{"formula": "am-InGaZnO4", "case": "O atom (neighbours Ga at 1.91 Å (which has 5 O), Zn at 1.91 Å (4 O), Ga at 1.92 Å (4 O); 3.11 Å from the defect) at an O vacancy (charge +1; the missing O was bonded to 1 In, 1 Ga and 2 Zn; nearest metals Zn at 1.6 Å, Ga at 1.9 Å, Zn at 2.3 Å, In at 3.0 Å and Ga at 3.2 Å)", "xc": "HSE06 on r2SCAN geometries", "remark": "not checked against measurements; a learned potential made the glass; the structure isn't a minimum in HSE06; this form is never the stable one in HSE06", "¹⁷O a_iso [MHz]": -66.0, "¹⁷O HFC tensor principal value of least magnitude [MHz]": -48.0, "principal value of A(¹⁷O) with the second-largest magnitude [MHz]": -49.0, "principal value of A(¹⁷O) with the largest magnitude [MHz]": -102}